Calculated properties

| compound | space group | system | theory | remark | result |
|---|---|---|---|---|---|
| Hf5C2N3 | R-3m, no. 166 | (0001)-plane biaxial strain: +2.4%, cell clamped out of plane | LAK | - | density of states within about 0.2 eV of the Fermi energy 0.220 states/eV per atom |
| MgSnP2 | R3m, no. 160 | - | r2SCAN | - | ρ 3.398 g/cm3; mean nearest-neighbour (NN) spacing 2.483 Å; a-axis lattice constant 4.133 Å; lattice constant c 20.31 Å; mean P-site bond distance (CN = 4) 2.540 Å |
| Al5InGa2P2As6 | Pm, no. 6 | - | PBE+D4 | doubtful: the result may have an error that comes from the set-up or the analysis | average electron effective mass 0.16 m_e |
| Nb3Mo3Al2 | Pmm2, no. 25 | - | PBEsol | - | cell volume per atom 15.9 A^3/atom |